Computed values

bond-breaking step that turns adsorbed CH3CHCH2 into adsorbed CH3CCH2 plus hydrogen adatom on Si/Ti-terminated Ti5Si3(0001) | r2SCAN+rVV10//rev-vdW-DF2 (remark: the same calculation in rev-vdW-DF2 missed its lab check; run without spin, with rev-vdW-DF2's change with spin added; the program warned about an electronic state) | forward barrier E_a,fwd, referenced to the adsorbed reactant: 0.68 eV | energy of the activated complex relative to the reactant in the gas phase: -1.33 eV
amorphous indium gallium zinc oxide with an atomic ratio of In:Ga:Zn = 2:1:1, H atom (neighbours Ga at 1.73 Å (which has 3 O), In at 1.91 Å (3 O); nearest O at 2.58 and 2.66 Å) at an O vacancy holding one H (charge 0; as H on metal; the missing O was bonded to 2 In and 1 Ga; nearest metals In at 1.7 Å, Ga at 2.0 Å, In at 2.2 Å, Zn at 3.8 Å and In at 3.9 Å) | LAK on r2SCAN geometries (remark: a learned potential made the glass; it may ionize in a larger cell; this form is never the stable one in HSE06) | s-like net spin within the atom's PAW radius: 0.056 electrons